Q: What does rev-vdW-DF2 give for the band of the O-H stretch of OH bonded to Hf (one mode per cell) at the reacting site after the step O-Hf(OMe)3* + H2O → O-Hf(OH)(OMe)2* + MeOH (earlier: Hf(OMe)4 monomer binds at O-H and loses OMe as MeOH) on (101)-oriented alpha-cristobalite SiO₂ with 4.9 Q3 Si-OH surface sites per nm² (1.6 nm² cell) (remark: the product may have lower forms)?
A: The mean length of the stretching bonds is 0.972 Å.